clean NiSi(010) (Pnma setting, b the shortest axis), N atom (bonded to 2 C and Ta, and to Ni of the surface) of intact adsorbed Ta(NMe2)5, coverage 0.44 per nm² / RPBE ΔSCF on r2SCAN+rVV10 geometries (remark: its lab check passed, but had no case like this; the thin slab distorts; the surface is metastable, as it has a lower form; at best metastable, as a reacted form is lower) / BE(N 1s) relative to the Fermi edge with single-line experimental calibration: 398.56 eV
diamond-cubic germanium (Fd-3m), substitutional Si complexed with substitutional N, at the measured lattice, charge 0, spin 1/2, about Cs symmetry, nucleus: N with 1 Si at 1.80 Å and 2 Ge at 1.99 to 2.00 Å, part of the defect, 3.02 Å from the atom with the most spin / HSE / nitrogen-14 hyperfine interaction tensor eigenvalue closest to zero: 36.2 MHz / ¹⁴N A-tensor eigenvalue of intermediate magnitude: 36.4 MHz / largest-magnitude principal value of the ¹⁴N hyperfine tensor: 46.6 MHz / core-polarization contribution to the ¹⁴N isotropic hyperfine coupling constant: -2.94 MHz
titanium disilicide (TiSi$_2$) (Fddd), Re impurity, rich limits set by the pure elements or spontaneous vacancies, ignoring other compounds / RPBE on r2SCAN geometries (remark: not checked against measurements) / Ti-rich equilibrium activation enthalpy of interstitial diffusion, with its most stable site as the zero of energy: 3.22 eV / Si-rich equilibrium activation enthalpy of interstitial diffusion, with its most stable site as the zero of energy: 4.76 eV
Ru(dmbd)(CO)$_3$* → Ru(CH$_3$C(CH)C(CH$_2$)CH$_3$)(CO)$_3$* + H* on Ru(0001) with 7.5 CO nm⁻² preadsorbed, 1.59 nm² cell, dmbd: 2,3-dimethylbutadiene / harmonic transition-state theory on RPBE//rev-vdW-DF2 (remark: the barrier may be too high, as the path starts above the reactants' lowest state; only an estimate, as no saddle converged; may be too fast, as any rise to the separated fragments isn't counted) / log10 γ (reaction probability per gas-phase collision with the surface, no blocking by the layer, 300 °C): -26.9
Ti occupying Si sites at the coincidence-lattice interface of tetragonal MoSi$_2$(110) against Ta-terminated TaN(0001) (WC structure), one solute atom per 0.71 nm², matched at 4:9 surface cells, rotated by 0.1°, TaN strained by 2.8% and 2.5% / GGA-PBEsol (remark: the same calculation in r2SCAN missed its lab check; an idealized interface, with no sites tried inside the TaN; the conductor would break within itself first) / solute-induced change in the work of separation per solute atom in the Rice-Wang model, solute on the MoSi$_2$ side after fracture (negative = embrittling): -0.40 eV
bare W(110) surface, C atom (bonded to 3 H and C; one of 2 alike) of intact adsorbed AlMe2(OiPr), coverage 0.88 per nm² / PBEsol ΔSCF on r2SCAN+rVV10 geometries (remark: its lab check passed, but had no case like this; at best metastable, as a reacted form is lower) / BE(C 1s) relative to the Fermi edge with single-line experimental calibration: 284.75 eV
bare Co(0001) surface, Ta atom (in Cl4Ta; bonded to 4 Cl, and to 2 Co of the surface) of the adsorbed product of the step TaCl5 → TaCl4* + Cl*, coverage 1.19 per nm² / RPBE ΔSCF on r2SCAN+rVV10 geometries (remark: its lab check passed, but had no case like this; its calibration, in a metal, may not carry over; the product may have lower forms; about the mean of a spin-split line; less sure for a transition metal in a compound) / BE(Ta 4f7/2) relative to the Fermi edge with single-line experimental calibration: 23.89 eV
α-cristobalite SiO2(101) with 4.9 single silanols per nm², band of the bend of OH bonded to Si (mixed with the Si-O stretch of OH bonded to Si; motion of the slab's own bonds; one mode per cell) at the reacting site before the step O-H* + Ir(MeCp)(chd) → O-Ir(chd)* + MeCpH (chd = 1,3-cyclohexadiene), 1.6 nm² cell / GGA-PBEsol (remark: such values missed their lab check in r2SCAN+rVV10) / harmonic frequency: 990 cm-1
magnesium zinc selenide (MgZn$_7$Se$_8$) (F-43m), Hf substituting for Mg, an ordered alloy, with the pure elements as reservoirs / rev-vdW-DF2 with HSE06 band edges (remark: not checked against measurements) / formation energy for E$_F$ in the middle of the band gap: 1.17 eV / favoured charge state with the Fermi energy at the middle of the band gap: 2 e
uncharged 180° domain wall in an NbOI2-type monolayer of NbOClI (Cl and I on alternate bridges, with the metals paired across Cl), started within a pair of chains, two walls per 2 cells / GGA-PBEsol (remark: not checked against measurements; the wall may be at a saddle, and functionals differ widely) / domain wall energy (negative if stripe domains are favored): 0.47 meV/Å / max. polar off-centering between DWs divided by the monodomain value: 0.89
amorphous HfO$_2$ surface at a coverage of 6.7 F atoms per nm², surface Hf atom (bonded to 4 O and 2 F, and to Cl of the adsorbate; 3.3 Å below the adsorbate-free surface's top heavy atom) beside reacted SiCl4 (split into Cl3Si (on O) and Cl (on Hf)), coverage 0.84 per nm² / r2SCAN ΔSCF on r2SCAN+rVV10 geometries (remark: its lab check passed, but had no case like this; one small patch, and a learned potential made the glass; the surface is metastable, as it has a lower form; other products may be lower; less sure for a transition metal in a compound) / Hf 4f7/2 core-level shift with respect to the substrate line: 0.61 eV / initial-state part of BE(Hf 4f7/2) − BE(substrate Hf 4f7/2): 0.50 eV / ΔBE_final(Hf 4f7/2) vs. substrate peak: 0.11 eV
B on Si's site with added H near the interface of nitrided SiO2 on the polar faces of 4H-SiC, 3.7 Å into the 4H-SiC from interface 1, the Si face, (0001), of 4H-SiC against nitrided SiO2 / HSE (remark: one site in one model; this method missed its lab check) / isotropic B-11 hyperfine coupling constant of the atom with the largest spin density, charge state -1: 41.8 MHz
PSG with a 1:8 P:Si atomic ratio (modeled as Si$_{32}$P$_4$O$_{74}$), reaction Si-O + CH3OH → Si-OCH3 + H-O of one molecule with one Si-O bond, lowest found in a search over such bonds / r2SCAN+rVV10 (remark: barely checked against measurements; the glass is a bond-switching model; probably about 0.2 eV too low, to judge by coupled cluster on molecules) / E$_{TS}$ (vs. free gas + empty glass): 0.19 eV
wurtzite aluminium nitride, O substituting for N complexed with Hf substituting for Al, charge -1, spin 1/2, about Cs symmetry, nucleus: Hf with 1 O at 2.08 Å and 4 N at 2.09 to 2.84 Å, part of the defect and with the most spin / DD-PBE0 on HSE06 geometries (remark: hardly checked against measurements for such a metal; the orbital term is left out, and may be large; the isotropic part lacks core polarization) / Hf-177 isotropic HFCC: 10.3 MHz / ¹⁷⁷Hf dipolar HFC A$_{dip}$ (A∥ = A$_{iso}$ + 2A_dip): -12.0 MHz
elemental rhodium (Rh) (Fm-3m), (111) cleavage with La replacing Rh atoms at the fracture plane, 4.0 La per nm² or 1 per 4 primitive cells of the plane, neutral cell, cut between atomic planes 2.19 Å apart / RPBE on rescaled r2SCAN geometries (remark: not checked against measurements; may be of another magnetic state) / W$_{sep}$(with La) − W$_{sep}$(pure) per La atom for rigid cleavage: -1.41 eV / critical stress σ$_c$ for rigid cleavage, estimated at the r²SCAN peak-stress opening: 20.7 GPa / peak traction change Δσ$_{max}$/σ$_{max}$,0 relative to the pure crystal (estimated at the r²SCAN peak opening): -30.5 %
Ru(CO)$_4$ adsorbate on RuSi(110) in the CsCl structure, terminated by both Ru and Si, carrying 5.1 preadsorbed Cl per nm², 0.97 nm² cell / RPBE//rev-vdW-DF2 (remark: the same calculation in rev-vdW-DF2 missed its lab check on clean surfaces; the layer rearranges into a higher form than its reference, and a lower one may exist) / adsorbate binding energy (negative = attractive): -1.20 eV